First-principles data

formula, symmetry, case, method, remark, result
IrAsSe, "R-3, No. 148", -, G₀W₀@r²SCAN (with r²SCAN's spin-orbit coupling added), -, "calculated direct bandgap Eg,dir (G0W0 with SOC) 1.49 eV; calculated minimum direct gap minus fundamental gap from G0W0 with spin-orbit coupling 0.24 eV"
NiS, P42/m, "(210) surface, no spin", DFT-r2SCAN, -, surface energy per unit area 0.91 J/m2
L12 Cu3Au, "Pm-3m, No. 221", -, DFT-r2SCAN, -, theoretical density 12.36 g/cm^3; formation energy with respect to competing phases -10 meV per atom; cohesion energy 3.82 eV per atom; N(EF) 0.26 per eV per atom
Ca8VMo7O32, "P-4, No. 81", -, r²SCAN+U, the magnetic order is undecided, magnetization M 0.02 μB/atom
Ba9PbBi16O34, "P1, No. 1", -, DFT-r2SCAN, -, magnetization M 0.00 μB/atom
CoIr14Ga16, "Fm-3m, No. 225", -, DFT-r2SCAN, -, shear elastic modulus 82 GPa; elastic modulus (E) 219 GPa
(101)-oriented NbCoP surface, "Pnma, No. 62", -, DFT-r2SCAN, -, vacuum work function 3.83 eV
SrPbTe2, I41/amd, "gap: HSE06, wavelength: 589, thickness: 500", r²SCAN+rVV10 with independent particles and HSE06's gap, -, spread in the absorption edge across light polarizations 0.16 eV; optical absorption coefficient α at 589 nm 13.96 per μm; photovoltaic efficiency limit for an absorber thickness of 500 nm 22.0 %; IPA optical dielectric constant 10.80
Ag2Al2TeS3, "C2, No. 5", -, HSEsol, -, calculated Eg^dir 2.55 eV; calculated band gap in the presence of spin-orbit coupling 2.49 eV; theoretical density 4.51 g/cm^3; formation energy with respect to competing phases 62 meV per atom
(51-1)-oriented PtIn surface, "C2/m, No. 12", -, DFT-r2SCAN, -, vacuum work function 4.57 eV
KMgHfF7, "Cmcm, No. 63", -, r²SCAN+rVV10, -, volume per atom 13.5 Å³/atom
(010)-oriented yttrium metaborate surface, "P2_1/c, No. 14", -, DFT-r2SCAN, -, surface energy per unit area 0.63 J/m2